Simulation summary

compound	space group	method	calculated bandgap energy [eV]
Zr2As3PS12	Pm, No. 6	GGA-PBE	0.94